Computed values

Within r2SCAN+U, MnTiO2F4 (P1) is found to have a cell volume per atom of 11.7 Å³/atom.

Within PBE, Y<sub>3</sub>Sb (P6<sub>3</sub>/mmc, No. 194) is found to have a mass density of 5.75 g/cm^3, an energy relative to the most stable decomposition products of 185 meV atom⁻¹, a cohesive energy per atom of 4.28 eV atom⁻¹ and a density of states at the Fermi energy of 1.03 per eV per atom.

Within r²SCAN, Sc<sub>5</sub>Mg (R-3m, No. 166) is found to have an E<sub>f</sub> of 0.04 eV atom⁻¹.

Within r²SCAN, SrZrF6 (Cmme) is found to have a total magnetic moment per atom of 0.00 Bohr magnetons per atom.